First-principles data

antipolar Pbca phase of HfO2 with Al substituted on 6.25% of the cation sites and 1.56% of the O sites vacant for charge compensation, epitaxially strained to the (111) plane of the polar phase at -1% biaxial strain, in its own lowest-energy orientation, single Hf30Al2O63 SQS; r2SCAN+rVV10 (remark: not checked against measurements); short lattice constant of the pseudocubic cell: 4.960 angstrom; intermediate pseudocubic lattice parameter: 5.006 angstrom; largest pseudocubic lattice parameter: 5.177 angstrom